DFT results

monoclinic In2Ag2Te3S in C2 was studied in r²SCAN and r²SCAN+rVV10, where its highest polar longitudinal frequency equals 310 cm-1. triclinic Na6P4O10·4H2O in P-1 was studied in DFT-r2SCAN, where its highest polar longitudinal frequency equals 3615 cm-1. Within r²SCAN and r²SCAN+rVV10, monoclinic CaN3H13B2 in P21/c is found to have a highest polar longitudinal frequency of 3544 cm-1. orthorhombic TiBi2O5 in Cmc21 was studied in DFT-r2SCAN, where its highest polar longitudinal frequency equals 872 cm-1. Within r²SCAN+rVV10 and PBEsol+U, tetragonal BiMnCs in P4/nmm is found to have a highest polar longitudinal frequency of 173 cm-1. Within DFT-r2SCAN, orthorhombic ScLa3O6 in Cmc21 is found to have a highest polar longitudinal frequency of 647 cm-1. orthorhombic CrAg2O4 was studied in DFT-r2SCAN, where its highest polar longitudinal frequency equals 911 cm-1. Within DFT-r2SCAN, orthorhombic V2Mg3O8 in Cmce is found to have a highest polar longitudinal frequency of 959 cm-1. rhombohedral RhF3 in R-3c was studied in DFT-r2SCAN, where its highest polar longitudinal frequency equals 610 cm-1. hexagonal Y2O2Se in P63/mmc was studied in DFT-r2SCAN, where its highest polar longitudinal frequency equals 566 cm-1. Within r²SCAN and r²SCAN+rVV10, orthorhombic TaK3S4 in Pnma is found to have a highest polar longitudinal frequency of 455 cm-1. tetragonal MnCoMg6O8 in P4/mmm was studied in r²SCAN+U and HSE06, where its highest polar longitudinal frequency equals 678 cm-1. Within DFT-r2SCAN, rhombohedral Sr7ZrB6O18 in R-3 is found to have a highest polar longitudinal frequency of 1393 cm-1. orthorhombic TiSbS3 in Pnma was studied in r²SCAN+U+rVV10 and HSE06, where its highest polar longitudinal frequency equals 387 cm-1. Bi3MnO7 in Pm was studied in r²SCAN+U and HSE06, where its highest polar longitudinal frequency equals 671 cm-1. Within r²SCAN and r²SCAN+rVV10, hexagonal In2CaAs2 in P63/mmc is found to have a highest polar longitudinal frequency of 233 cm-1.